r²SCAN+rVV10 predicts that Ca4Bi9CdSbO30 in P312 has a theoretical density of 7.13 g/cm3, an E_compound − E_competing phases of 47 meV per atom and an atomisation energy per atom of 4.19 eV/atom. r²SCAN predicts that niobium arsenide (NbAs) in Pmmn has a theoretical density of 7.99 g/cm3, an E_compound − E_competing phases of 40 meV per atom, an atomisation energy per atom of 5.40 eV/atom and a DOS at the Fermi level of 0.31 per eV per atom. When NbAs (tetragonal, I41md) is measured, the density is 7.93 g/cm³. r²SCAN predicts that Ti2Mo4CoAl in R-3m has a theoretical density of 7.77 g/cm3, an E_compound − E_competing phases of 133 meV per atom, an atomisation energy per atom of 5.20 eV/atom and a DOS at the Fermi level of 0.49 per eV per atom. r²SCAN gives BiAl2S4 in P4/nnc a theoretical density of 3.75 g/cm3, an E_compound − E_competing phases of -41 meV per atom and an atomisation energy per atom of 4.07 eV/atom. r²SCAN+rVV10 gives SnGe2S5 in P41212 a theoretical density of 3.57 g/cm3, an E_compound − E_competing phases of 25 meV per atom and an atomisation energy per atom of 3.78 eV/atom. r²SCAN0 predicts that OsSi23O48 in C2/m has a theoretical density of 4.77 g/cm3 and an E_compound − E_competing phases of 146 meV per atom. r²SCAN gives KTi2O2N in P-3m1 a theoretical density of 4.43 g/cm3, an E_compound − E_competing phases of 41 meV per atom, an atomisation energy per atom of 5.85 eV/atom and a DOS at the Fermi level of 0.28 per eV per atom. r²SCAN gives Sr3(BO3)As in P63/mmc a theoretical density of 4.20 g/cm3, an E_compound − E_competing phases of -52 meV per atom and an atomisation energy per atom of 5.46 eV/atom.